Computed values

At the GFN1-xTB (tight binding) level, cubic WSe₃ [#204] (biaxial ε_∥ = -1%, (001) plane) shows an average volume per atom of 20 Å3/atom.

According to PBEsol, rhombohedral NaAu₂AlF₆ [#148] (remark: doubtful) has a directionally averaged hole effective mass (harmonic mean) of 4.634 m₀.

At the LDA level, Sr2CuO2I [R-3m] shows an average volume per atom of 22 Å3/atom.

At the PBEsol level, monoclinic Nb₂WMoC₄ [#8] shows an enthalpy of formation of -0.2 eV/atom.

At the HSE06 level, InGaZnO4 [R3m] (+3% shear strain between [0001] and [11-20]) shows a calculated direct band gap of 2.943 eV. As measured, unstrained InGaZnO4 (R-3m) has a band gap of 3.5 eV (single crystal).

According to HSE06, trigonal InGa₃P₃Sb [#156] (biaxial ε_∥ = +1.6%, (11-20) plane) has a calculated direct band gap of 0.233 eV, a strain energy of 6.082 meV atom⁻¹ and a mean in-plane stress σ_∥ (positive = tensile) of 2.591 GPa.

At the vdW-DF2 level, orthorhombic GaAlTe₃ [#36] shows an enthalpy of formation of -0.3 eV/atom.

At the PBEsol+SOC level, monoclinic CoNiCu₁₀ [#12] shows a net magnetization of 0.1 Bohr magnetons per atom.

At the PBEsol level, tetragonal Ba₄Ga₄AlSi₃ [#121] shows an average volume per atom of 27 Å3/atom.

According to PBEsol, monoclinic MgAgInAl [#8] has a Poisson's ratio (Voigt–Reuss–Hill average) of 0.317, a longitudinal sound velocity v_l (polycrystalline) of 4.134 km s⁻¹, a polycrystalline transverse sound velocity of 2.142 km s⁻¹ and an elastic Debye temperature θ_D of 260.1 K.

At the HSE06 level, monoclinic MgCd₂Zn₃Se₆ [#8] shows a mean Se-site bond distance (CN = 4) of 2.553 Å.

According to PBEsol, cubic NbMo₂ [#227] (remark: doubtful) has a room-temperature resistivity of 162 μΩ·cm.

According to r2SCAN, rhombohedral TiNiSi₄ [#166] has a C33 of 306.9 GPa, a C44 of 105.2 GPa, a Poisson's ratio (Voigt–Reuss–Hill average) of 0.248, a longitudinal sound velocity v_l (polycrystalline) of 7.833 km s⁻¹, a polycrystalline transverse sound velocity of 4.535 km s⁻¹ and an elastic Debye temperature θ_D of 613.1 K.

At the MACE-MPA-0 (machine-learned potential) level, In2Ga2AsP2Sb [P2] (-1% biaxial strain in the (100) plane) shows an average volume per atom of 26 Å3/atom.

At the PET-OMAD-S (machine-learned potential) level, rhombohedral AgAuSn [#166] (remark: without LO-TO splitting) shows a highest Γ-point phonon frequency of 175 1/cm.

According to MACE-MPA-0 (machine-learned potential), Rb2CaThTe4 [P2/m] has a bulk modulus B of 24 GPa.